First-principles data

| Formula | Space group | Functional | Result | measured |
|---|---|---|---|---|
| rhombohedral AlInO3 | R3c | MACE-MPA-0 (machine-learned potential) | isotropic shear modulus μ (Hill approximation) 91.25 GPa; E_VRH 231.6 GPa; second-order elastic constant C11 344.3 GPa; second-order elastic constant C12 148.2 GPa; second-order elastic constant C13 84.70 GPa; second-order elastic constant C33 231.5 GPa | - |
| rhombohedral Sn2Pd2TaSc | R3m | PBE | isotropic shear modulus μ (Hill approximation) 53.38 GPa; E_VRH 139.3 GPa; second-order elastic constant C11 197.3 GPa; second-order elastic constant C12 85.97 GPa; second-order elastic constant C13 76.87 GPa | - |
| trigonal InAl2B3N6 | P31m | PET-MAD-S 1.6 (machine-learned potential) | isotropic shear modulus μ (Hill approximation) 79.65 GPa; E_VRH 214.8 GPa; highest zone-center phonon frequency of the computed cell 1072 cm^-1; ν_VRH 0.348; longitudinal wave speed c_L in a polycrystal 8.781 km/s; polycrystalline transverse sound velocity 4.239 km/s | - |
| willemite-II silicon nitride | I-43d | PBEsol | isotropic shear modulus μ (Hill approximation) 145.7 GPa; E_VRH 368.4 GPa; second-order elastic constant C11 373.6 GPa; second-order elastic constant C12 204.1 GPa; second-order elastic constant C44 209.5 GPa; ν_VRH 0.264 | Si3N4 (P63/m): Poisson's ratio = 0.28 (ceramic, hot-pressed NC-132, with sintering additive, uncorroded); Si3N4 (hexagonal): Young's modulus = 304 GPa; Si3N4 (phase not stated): shear modulus = 122.2 GPa (ceramic, resonance) |
| monoclinic InAl3Sc2N6 | C2/m | PET-MAD-S 1.6 (machine-learned potential) | isotropic shear modulus μ (Hill approximation) 165.8 GPa; E_VRH 397.2 GPa; highest zone-center phonon frequency of the computed cell 725.6 cm^-1; ν_VRH 0.198; longitudinal wave speed c_L in a polycrystal 9.359 km/s; polycrystalline transverse sound velocity 5.745 km/s | - |
| rhombohedral ordered Hg0.5Zn0.5Se0.5Te0.25S0.25 | R3m | r²SCAN+D3(BJ) | isotropic shear modulus μ (Hill approximation) 18.75 GPa; E_VRH 50.63 GPa; second-order elastic constant C11 82.51 GPa; second-order elastic constant C12 41.52 GPa; second-order elastic constant C13 39.40 GPa; second-order elastic constant C33 102.1 GPa | - |
| orthorhombic Mo2TaTiSi8 | C222 | PET-OMat-S (machine-learned potential) | isotropic shear modulus μ (Hill approximation) 121.0 GPa; E_VRH 296.9 GPa; ν_VRH 0.227 | - |
| HfVO4 | P21/c | PET-OMat-S (machine-learned potential) | isotropic shear modulus μ (Hill approximation) 100.3 GPa; E_VRH 259.8 GPa; ν_VRH 0.295; longitudinal wave speed c_L in a polycrystal 6.989 km/s; polycrystalline transverse sound velocity 3.768 km/s; Debye temperature derived from elastic moduli 554.9 K | - |
| monoclinic ordered Cd0.2Hg0.8S0.2Te0.8 | Cm | PET-MAD-S 1.6 (machine-learned potential) | isotropic shear modulus μ (Hill approximation) 12.67 GPa; E_VRH 34.42 GPa; highest zone-center phonon frequency of the computed cell 231.3 cm^-1; enthalpy of mixing ΔH_mix from the Imm2 end members Hg5STe4 and Cd5STe4 8.378 meV atom⁻¹; ν_VRH 0.359; longitudinal wave speed c_L in a polycrystal 2.816 km/s | - |
| orthorhombic Al4Ni3Pt | Cmmm | MACE-MPA-0 (machine-learned potential) | isotropic shear modulus μ (Hill approximation) 52.89 GPa; E_VRH 144.4 GPa; ν_VRH 0.365; longitudinal wave speed c_L in a polycrystal 5.627 km/s; polycrystalline transverse sound velocity 2.597 km/s; Debye temperature derived from elastic moduli 373.5 K | - |
| rhombohedral In2Sc2YN5 | R-3m | PET-OMAD-S (machine-learned potential) | isotropic shear modulus μ (Hill approximation) 110.6 GPa; E_VRH 274.9 GPa; second-order elastic constant C11 339.9 GPa; second-order elastic constant C12 106.6 GPa; second-order elastic constant C13 92.90 GPa; second-order elastic constant C33 339.3 GPa | - |
| monoclinic Al2Ga4AsN3P2 | C2 | PET-OMAD-S (machine-learned potential) | isotropic shear modulus μ (Hill approximation) 61.45 GPa; E_VRH 156.6 GPa; highest zone-center phonon frequency of the computed cell 580.6 cm^-1; enthalpy of mixing ΔH_mix from the I-4m2 end members Ga2AlAs2P and Ga2AlN2P 88.76 meV atom⁻¹; ν_VRH 0.274; Vickers hardness H_V from an empirical formula 9.279 GPa | - |
| monoclinic ordered Ga0.6Al0.2In0.2As0.2Sb0.8 | Cm | PET-OMat-S (machine-learned potential) | isotropic shear modulus μ (Hill approximation) 26.31 GPa; E_VRH 66.06 GPa; highest zone-center phonon frequency of the computed cell 303.1 cm^-1; enthalpy of mixing ΔH_mix from the Cm end members Ga3Al2AsSb4 and Ga3In2AsSb4 1.120 meV atom⁻¹; ν_VRH 0.255; Vickers hardness H_V from an empirical formula 3.973 GPa | - |
| monoclinic ordered In0.8Ga0.2Sb0.6As0.4 | Cm | MACE-MPA-0+D3(BJ) (machine-learned potential) | isotropic shear modulus μ (Hill approximation) 18.97 GPa; E_VRH 50.37 GPa; highest zone-center phonon frequency of the computed cell 235.5 cm^-1; enthalpy of mixing ΔH_mix from the Imm2 end members In4GaSb5 and In4GaAs5 8.957 meV atom⁻¹; ν_VRH 0.327; Vickers hardness H_V from an empirical formula 2.865 GPa | - |
| cubic ordered Mg0.75Zn0.25O | Pm-3m | PBE | isotropic shear modulus μ (Hill approximation) 103.3 GPa; E_VRH 253.8 GPa; highest zone-center phonon frequency of the computed cell 505.6 cm^-1; enthalpy of mixing ΔH_mix from the Fm-3m end members ZnO and MgO -3.771 meV atom⁻¹; ν_VRH 0.228; longitudinal wave speed c_L in a polycrystal 8.254 km/s | - |
| tetragonal scandium tantalate (ScTaO4) | I41md | MACE-MPA-0 (machine-learned potential) | isotropic shear modulus μ (Hill approximation) 87.18 GPa; E_VRH 227.1 GPa; second-order elastic constant C11 391.3 GPa; second-order elastic constant C12 25.06 GPa; second-order elastic constant C13 125.5 GPa; second-order elastic constant C33 410.8 GPa | - |
| Sn3Si | P-4m2 | PBEsol | isotropic shear modulus μ (Hill approximation) 27.06 GPa; E_VRH 68.66 GPa; mixing enthalpy (reference states: Si and Sn, both in space group Fd-3m) 102.2 meV atom⁻¹; ν_VRH 0.269; longitudinal wave speed c_L in a polycrystal 4.058 km/s; polycrystalline transverse sound velocity 2.283 km/s | - |
| monoclinic CdMg2O3 | P21/m | r2SCAN | isotropic shear modulus μ (Hill approximation) 89.09 GPa; E_VRH 224.5 GPa; ν_VRH 0.260; longitudinal wave speed c_L in a polycrystal 7.095 km/s; polycrystalline transverse sound velocity 4.041 km/s; Debye temperature derived from elastic moduli 608.7 K | - |
| rhombohedral CdPbSSe | R3m | PET-OMAD-S (machine-learned potential) | isotropic shear modulus μ (Hill approximation) 24.90 GPa; E_VRH 65.97 GPa; second-order elastic constant C11 93.61 GPa; second-order elastic constant C12 48.01 GPa; second-order elastic constant C13 47.24 GPa; second-order elastic constant C33 91.84 GPa | - |
| Hf2Ta3C5 | I4/mmm | MACE-MPA-0 (machine-learned potential) | isotropic shear modulus μ (Hill approximation) 226.5 GPa; E_VRH 555.8 GPa; second-order elastic constant C11 635.1 GPa; second-order elastic constant C12 222.1 GPa; second-order elastic constant C13 160.2 GPa; second-order elastic constant C33 698.0 GPa | - |
| rhombohedral ordered In0.5Al1.5O3 | R3 | MACE-MPA-0 (machine-learned potential) | isotropic shear modulus μ (Hill approximation) 109.0 GPa; E_VRH 277.3 GPa; second-order elastic constant C11 382.7 GPa; second-order elastic constant C12 153.4 GPa; second-order elastic constant C13 105.4 GPa; second-order elastic constant C33 338.7 GPa | - |
| trigonal Sn3Cu2AuNi6 | P-3m1 | MACE-MPA-0 (machine-learned potential) | isotropic shear modulus μ (Hill approximation) 27.13 GPa; E_VRH 76.85 GPa; second-order elastic constant C11 240.8 GPa; second-order elastic constant C12 124.3 GPa; second-order elastic constant C13 102.3 GPa; second-order elastic constant C33 239.6 GPa | - |
| triclinic Na2H6SeSO10 | P1 | MACE-MPA-0 (machine-learned potential) | isotropic shear modulus μ (Hill approximation) 10.90 GPa; E_VRH 28.13 GPa; highest zone-center phonon frequency of the computed cell 3500 cm^-1; enthalpy of mixing ΔH_mix from the Cc end members NaH3SO5 and NaH3SeO5 1.674 meV atom⁻¹; ν_VRH 0.290; longitudinal wave speed c_L in a polycrystal 4.060 km/s | - |
| orthorhombic ordered Ta1.5Nb1.5Ga2 | Amm2 | PET-OMat-S (machine-learned potential) | isotropic shear modulus μ (Hill approximation) 101.9 GPa; E_VRH 256.1 GPa; ν_VRH 0.256 | - |